Calculated properties

Task: estimate the DFT-r2SCAN result for substitutional Pd on the Ta site in amorphous Ta50C25N25 (unweighted average over sites) (remark: not checked against measurements; a learned potential made the glass; some hops end in hardly any well; sites were chosen for an easy hop of the host's atom).
Answer: energy barrier for hopping into an adjacent Ta vacancy 0.20 eV